amorphous indium gallium zinc oxide with an atomic ratio of In:Ga:Zn = 10:1:1, O atom (neighbours Ga at 1.90 Å (which has 4 O), Zn at 2.03 Å (5 O), In at 2.20 Å (3 O), In at 2.29 Å (5 O); 4.51 Å from the defect) at an O vacancy holding one H (charge 0; as H on metal; the missing O was bonded to 3 In and 1 Ga; nearest metals Ga at 1.8 Å, In at 2.3 Å, In at 2.5 Å, In at 2.8 Å and In at 3.5 Å)
functional: HSE06 on r²SCAN geometries
remark: a learned potential made the glass; it may ionize in a larger cell; this form is never the stable one in HSE06
net s spin on the atom (in its PAW sphere): 0.006 electrons
net p spin on the atom (in its PAW sphere): 0.053 electrons

InGaZnO4 (amorphous, quench rate = 270 K/ps), In atom (neighbours O at 2.05, 2.06, 2.12, 2.27 and 2.33 Å; nearest metal In at 3.28 Å; 6.58 Å from the defect) at an O vacancy holding one H (charge 0; as H on metal; the missing O was bonded to 2 In and 1 Zn; nearest metals In at 2.0 Å, Zn at 2.1 Å, In at 2.6 Å, Ga at 3.2 Å and Ga at 3.3 Å)
functional: HSE06 on r²SCAN geometries
remark: a learned potential made the glass; it may ionize in a larger cell; this form is never the stable one in HSE06
net s spin on the atom (in its PAW sphere): 0.011 electrons
net p spin on the atom (in its PAW sphere): 0.004 electrons
net d spin on the atom (in its PAW sphere): 0.000 electrons

amorphous indium gallium zinc oxide with an atomic ratio of In:Ga:Zn = 1:4:1, H atom (neighbours Ga at 1.57 Å (which has 4 O); nearest O at 2.48 and 2.48 Å) at an O vacancy with one H 2.3 Å away (charge 0; as H on metal; the missing O was bonded to 1 In and 2 Ga; the metals nearest to the vacant site are Ga at 1.7 Å, Ga at 2.0 Å, In at 2.2 Å, Zn at 3.1 Å and Ga at 3.2 Å)
functional: r2SCAN
remark: a learned potential made the glass; this form is never the stable one in HSE06
net s spin on the atom (in its PAW sphere): 0.033 electrons

non-crystalline Ga-Zn oxide of metal composition Ga:Zn = 2:1, O atom (neighbours Ga at 1.81 Å (which has 3 O), Zn at 1.92 Å (4 O), Zn at 1.95 Å (4 O); 2.14 Å from the defect) at an O vacancy (charge +1; the missing O was bonded to 2 Ga and 1 Zn; nearest metals Ga at 1.7 Å, Ga at 1.8 Å, Zn at 2.1 Å, Zn at 3.1 Å and Ga at 3.3 Å)
functional: LAK on r²SCAN geometries
remark: a learned potential made the glass; this form is never the stable one in HSE06
net s spin on the atom (in its PAW sphere): 0.008 electrons
net p spin on the atom (in its PAW sphere): 0.084 electrons

amorphous indium gallium zinc oxide with an atomic ratio of In:Ga:Zn = 3:2:1, In atom (neighbours O at 2.12, 2.13, 2.15, 2.19, 2.36 and 2.53 Å; nearest metal In at 3.02 Å; 4.49 Å from the defect) at an O vacancy with one H 3.1 Å away (charge 0; as H on metal; the missing O was bonded to 2 In and 2 Ga; the metals nearest to the vacant site are Zn at 2.2 Å, In at 2.2 Å, In at 2.3 Å, In at 2.5 Å and Ga at 3.6 Å)
functional: LAK on r²SCAN geometries
remark: a learned potential made the glass; it may ionize in a larger cell; this form is never the stable one in HSE06
net s spin on the atom (in its PAW sphere): 0.005 electrons
net p spin on the atom (in its PAW sphere): 0.001 electrons
net d spin on the atom (in its PAW sphere): 0.000 electrons

non-crystalline Ga-Zn oxide of metal composition Ga:Zn = 1:2, Ga atom (neighbours O at 1.83, 1.84, 1.89 and 1.91 Å; nearest metal Zn at 3.09 Å; 4.34 Å from the defect) at an O vacancy with one H 2.1 Å away (charge 0; as H on metal; the missing O was bonded to 1 Ga and 3 Zn; the metals nearest to the vacant site are Ga at 1.7 Å, Zn at 2.1 Å, Zn at 2.4 Å, Zn at 2.4 Å and Zn at 3.3 Å)
functional: LAK on r²SCAN geometries
remark: a learned potential made the glass; it may ionize in a larger cell; this form is never the stable one in HSE06
net s spin on the atom (in its PAW sphere): 0.006 electrons
net p spin on the atom (in its PAW sphere): 0.004 electrons
net d spin on the atom (in its PAW sphere): 0.001 electrons

amorphous indium gallium zinc oxide with an atomic ratio of In:Ga:Zn = 1:3:2, Zn atom (neighbours O at 1.88, 1.92 and 1.93 Å; nearest metal Zn at 2.80 Å; 2.32 Å from the defect) at an O vacancy with one H 4.2 Å away (charge 0; as H on metal; the missing O was bonded to 2 In and 1 Ga; the metals nearest to the vacant site are Ga at 1.9 Å, Zn at 1.9 Å, Zn at 2.3 Å, In at 3.1 Å and Ga at 3.8 Å)
functional: r2SCAN
remark: a learned potential made the glass; this form is never the stable one in HSE06
net s spin on the atom (in its PAW sphere): 0.004 electrons
net p spin on the atom (in its PAW sphere): 0.008 electrons
net d spin on the atom (in its PAW sphere): 0.006 electrons